Simulation summary

## W3P2N (space group P-62c, No. 190)
rSCAN results
remark: doubtful: it includes the strain energy of another functional's geometry
formation energy: -0.11 eV per atom

## CoAl6Si2 (space group P31m, No. 157), neutral Al-site vacancy (12-fold site), supercell of 27 atoms
r2SCAN results
mean outward shift of the defect site's first shell of neighbours: -0.077 Å
largest shift of a host atom: 0.192 Å

## NiCo2Ge2 (space group P-6m2), (11-20) surface, 7.7 Å film
HSE06 results
remark: not the ground state; doubtful: it includes the strain energy of another functional's geometry
surface energy: 1.16 J/m²

## Ti3Ta2Ru4Co (space group P4mm, No. 99), neutral Ti-site vacancy (next to 4 Co, 4 Ru, 1 Ta and 5 Ti), 40-atom supercell, referenced to the pure elements
HSE06 results
remark: doubtful: it includes the strain energy of another functional's geometry
formation energy: 2.23 eV

## CaMg2Cu2, (010) film, about 9 Å thick (on the ordered crystal's own axes), with In for the outermost Mg
PBEsol results
remark: doubtful
density of states within about 0.2 eV of the Fermi level: 0.690 states/eV per atom

## PbTe3 (space group P4/nmm, No. 129)
HSE06 results
calculated band gap: 0.00 eV

## Na3BrI2 (space group I4/mmm, No. 139), (110) surface plane, 6.3 Å slab
r2SCAN results
electron affinity: 1.73 eV

## InGeI3 (space group Cmcm, No. 63), (110) surface plane, 16.5 Å slab
r2SCAN results
ionization potential: 5.79 eV

## TiSn2S6, free-standing 2D crystal
rev-vdW-DF2 results
electron affinity: 6.43 eV

## Mg2RuFeO6 (space group R3, No. 146), neutral Ru-on-Fe antisite, supercell of 40 atoms
AM05+U results
remark: doubtful: the moment doesn't fit the electron count, so bands are partly filled on this k-mesh
net spin moment of the cell: 14.84 μB
largest spin moment on one atom: 4.113 μB

## Co3Ga (space group I4/mmm, No. 139)
r²SCAN+rVV10 results
net magnetic moment: 1.22 μB per atom

## wolframite indium niobate, (010) surface plane, 5.8 Å slab
PBEsol results
electron affinity: 4.21 eV